DFT results

| formula | symmetry | theory | shear modulus μ [GPa] | Young's modulus (Y) [GPa] | Poisson ratio | crystallographic density Dx [g/cc] | bulk modulus [GPa] | elastic anisotropy (universal index) |
|---|---|---|---|---|---|---|---|---|
| B2 In1 Mn1 O6 | P-1 | r2SCAN+U | 79.8 | 206 | 0.29 | 4.88 | 157 | 0.74 |